Simulation summary

Calculations on In impurity at the Σ5 (210)[001] symmetric tilt grain boundary in face-centered cubic Cu (one solute atom per 0.86 nm²) with r2SCAN (remark: not checked against measurements) yield a ΔE_seg,FS from substitutional bulk Cu, minimum-energy site on either fracture surface, negative if bound of -1.35 eV.